{"formula": "GaMe2Cl adsorbed on hydroxylated α-Al2O3(0001), with 15.3 bridging OH per nm²", "case": "coverage 0.73 per nm², intact", "xc": "r²SCAN+rVV10", "shortest interfacial Ga-O bond, adsorbate Ga to substrate O [Å]": 2.06, "minimum H-bond length, surface O-H···Cl (H···acceptor distance) [Å]": 2.10, "largest Δr(Ga–Cl) upon adsorption [Å]": 0.132, "largest Δr(Ga–C) upon adsorption [Å]": 0.025}
{"formula": "GaMe3 adsorbed on Ge(100)-(2×1), with one OH and one H on each dimer, and every OH on the same side of the row", "case": "adsorbed as the whole molecule, 0.78 per square nanometre", "xc": "r²SCAN+rVV10", "remark": "at best metastable, as a reacted form is lower in r2SCAN+rVV10", "shortest interfacial Ga-O bond, adsorbate Ga to substrate O [Å]": 2.10, "largest Δr(Ga–C) upon adsorption [Å]": 0.034}
{"formula": "GaEt3 adsorbed on TiN(111), with a full layer of O in the places of the next N, and H on one O in three", "case": "adsorbed as the whole molecule, 1.08 per square nanometre", "xc": "r²SCAN+rVV10", "remark": "an idealized termination", "shortest interfacial Ga-O bond, adsorbate Ga to substrate O [Å]": 2.15, "largest Δr(Ga–C) upon adsorption [Å]": 0.036}
{"formula": "GaMe3 adsorbed on amorphous Si2N2O with 1.7 NH2, 3.4 OH and 3.4 NH per nm²", "case": "adsorbed as the whole molecule, 0.85 per square nanometre", "xc": "r²SCAN+rVV10", "remark": "one small patch, and a learned potential made the glass; the surface is metastable, as it has a lower form", "shortest interfacial Ga-O bond, adsorbate Ga to substrate O [Å]": 2.16, "largest Δr(Ga–C) upon adsorption [Å]": 0.024}
{"formula": "GaEt3 adsorbed on Mo(110), with half a layer of O in threefold hollows (2×1)", "case": "coverage 0.89 per nm², intact", "xc": "r²SCAN+rVV10", "remark": "at best metastable, as a reacted form is lower in r2SCAN+rVV10", "shortest interfacial Ga-O bond, adsorbate Ga to substrate O [Å]": 2.16, "largest Δr(Ga–C) upon adsorption [Å]": 0.035, "largest Δr(C–H) upon adsorption [Å]": 0.022}